formula & symmetry & functional & result \\
\hline
Pb$_{2}$HgSSe$_{2}$ & I4mm, No. 107 & vdW-DF-cx & density of electronic states g(E) within roughly 0.2 eV on either side of the Fermi level 0.132 states/eV per atom \\
Ba3As2P & P-62m & B3PW91 & calculated band gap 1.44 eV \\